Computed values

At the HSE06 level, substitutional silicon neighboring substitutional sulfur in diamond-cubic germanium (Fd-3m, #227) (at the measured lattice, charge +1, spin 1/2, about Cs symmetry, nucleus: Ge with 3 Ge at 2.42 Å, with the most spin) (remark: the isotropic part lacks core polarization) shows a ⁷³Ge isotropic HF parameter a of -168 MHz and an anisotropic ⁷³Ge hyperfine coupling constant b (A∥ = a + 2b) of -23.3 MHz. According to r2SCAN on HSE06 geometries, an oxygen–germanium divacancy in quartz-type germanium oxide (charge +1, spin 1/2, about C1 symmetry, nucleus: Ge with 4 O at 1.74 to 1.77 Å, 1.77 Å from the atom with the most spin) (remark: the isotropic part lacks core polarization) has a ⁷³Ge isotropic HF parameter a of 27.5 MHz and an anisotropic ⁷³Ge hyperfine coupling constant b (A∥ = a + 2b) of -0.61 MHz. At the DD-PBE0 on HSE06 geometries level, Fe on Si's site in zinc-blende SiGe (F-43m) (an ordered alloy, charge -1, spin 5/2, about Td symmetry, nucleus: Ge with 4 Si at 2.39 to 2.40 Å, 6.06 Å from the atom with the most spin, mean of 12 alike) (remark: the ground state is unsure; the isotropic part lacks core polarization) shows a ⁷³Ge isotropic HF parameter a of -1.35 MHz and an anisotropic ⁷³Ge hyperfine coupling constant b (A∥ = a + 2b) of -0.23 MHz.